First-principles data

We ran HSE on a Ga vacancy near the GaN(0001)/Al2SiO5 interface (1.5 Å into GaN from interface 2, N-polarity (000-1) face of GaN touching Al2SiO5, 4 bonds to N) (remark: one site in one model; the defect moves or rebonds away from this site; includes a wider rearrangement of the stack; not converged with the cell's size; this method missed its lab check; includes rebonding) and found that its vertical level above valence band of GaN (charge +3 to +2) is 2.49 eV, its relaxation energy after the vertical transition (charge +3 to +2) is 1.12 eV, its vertical level above valence band of GaN (charge +2 to +3) is -0.01 eV, its relaxation energy after the vertical transition (charge +2 to +3) is 1.38 eV and its mass-weighted displacement ΔQ between the charge states (+3/+2) is 5.3 amu^½ Å. We ran HSE on a Ga vacancy near the GaN(1-100)/SiO2 interface (6.3-Å depth into GaN relative to interface 1, bonded to 4 N atoms) (remark: one site in one model; a metastable level; the defect moves or rebonds away from this site; a broken-symmetry spin state; this method missed its lab check; includes rebonding) and found that its vertical level above valence band of GaN (charge +2 to +1) is 1.94 eV, its relaxation energy after the vertical transition (charge +2 to +1) is 0.97 eV and its mass-weighted displacement ΔQ between the charge states (+2/+1) is 12.3 amu^½ Å.